Computed values

wurtzite GaN in P63mc, vacancy of N next to interstitial H, net spin 0 μB at charge +2 and 1 μB at charge +1 / HSE (remark: one charge is never the lowest (negative U); one vibration describes it poorly; such barriers missed their lab check, and real ones can be far lower) / classical thermal barrier for hole capture from the 1D configuration-coordinate model, starting charge state +1 0.66 eV
diamond cubic silicon in Fd-3m, interstitial niobium (Nb_{i}), net spin 1 μB at charge 0 and 0 μB at charge -1 / HISS (remark: such barriers missed their lab check, and real ones can be far lower) / classical barrier for electron capture at charge state 0 (configuration-coordinate diagram) 0.03 eV / ΔEb for e⁻ capture (Marcus), initial charge state 0 0.02 eV